According to r2SCAN+SOC, holes in ScInO3 [P63/mmc] has a (S²σ/τ)_max at T = 600 K of 76 ×10¹⁰ W/(m K² s) and a (S²σ/τ)_max at T = 900 K of 85 ×10¹⁰ W/(m K² s).